Calculated properties

Q: What does r2SCAN give for interstitial F next to interstitial H in wurtzite GaN [P63mc] (charge 0, Cs symmetry, atom: the defect's H, with 1 N as neighbours)?
A: The H···A distance (A = nearest acceptor faced by N–H, here F) is 1.91 Å, the N···F separation in the N–H···F contact with the nearest acceptor that the bond faces is 2.31 Å and the N-H···F angle to the nearest acceptor that the N-H bond points toward is 100 °.